First-principles data

Ge3In3Li2(10-10) [P6_3cm] by GGA-PBEsol => work function 4.3 eV
Be2CoNi(311) [P4/mmm], NSP calculation by r²SCAN => work function 4.7 eV
Cu4KSTe2(101) [P4/mmm] by GGA-PBEsol => work function 3.9 eV
IrSn [P-62m], (10-12) surface by r²SCAN => work function 4.7 eV
B4CScTi2(01-15) [R-3m] by r²SCAN => work function 3.8 eV
palladium ditelluride (PdTe2) [P-3m1], (0001) facet by r²SCAN+rVV10 => work function 4.9 eV
rutile chromium(IV) oxide(110) by r²SCAN => work function 6.2 eV
OSc2Zr2(110) [Fd-3m] by r²SCAN+rVV10 => work function 3.2 eV
Bi2Po5(0001) [R-3m] by r²SCAN+D4 => work function 4.4 eV
NdNiSb2(101) [P4/nmm], NSP calculation by r²SCAN => work function 4.5 eV
Gd2Ir3Zn [R-3m], (01-15) surface by r²SCAN => work function 3.7 eV
B4HfSc(11-24) [P6/mmm] by r²SCAN => work function 3.8 eV
Al5MgSc2(112) [P4/mmm] by r²SCAN+rVV10 => work function 4.2 eV
Ga4InMg2(130) [Imm2] by r²SCAN => work function 3.9 eV
InN3Y4(10-12) [P6_3/mmc] by r²SCAN => work function 2.9 eV
B3BeMn(110) [Pmn2_1], NSP calculation by r²SCAN => work function 4.5 eV
B2Ta3W4(150) [Cmmm] by r²SCAN => work function 4.6 eV
Ni2Si2Th(103) [I4/mmm], NSP calculation by GGA-PBEsol => work function 4.0 eV
B4NZr3(01-18) [R-3m] by r²SCAN => work function 3.7 eV
B4MgNb(012) [Pmma] by r²SCAN => work function 4.1 eV
N4NbZr3(31-1) [C2/m] by r²SCAN => work function 2.3 eV
Nb3W(110) [Fm-3m] by r²SCAN => work function 4.6 eV
AlB6MgY(010) [Pmma] by r²SCAN => work function 2.8 eV
Al2MgSc(112) [P4_2/mmc] by r²SCAN+rVV10 => work function 4.0 eV
S7Tm5(20-3) [C2/m] by r²SCAN+rVV10 => work function 3.9 eV
Ag3GeS4(001) [I-42m] by r²SCAN+rVV10 => work function 5.9 eV
AlN3Zr4(10-10) [P6_3/mmc] by GGA-PBEsol => work function 3.2 eV
HfOZr(011) [P2_1/c] by r²SCAN => work function 2.8 eV
T1-pentamolybdenum trisilicide(301) by r²SCAN => work function 4.4 eV
RhRuTi2(211) [Fm-3m] by GGA-PBEsol => work function 3.9 eV
Al6Ca2Cu3Zn8(100) [P-1] by r²SCAN => work function 4.0 eV
Co2SnTeZr2(110) [I-42d], NSP calculation by r²SCAN+rVV10 => work function 3.9 eV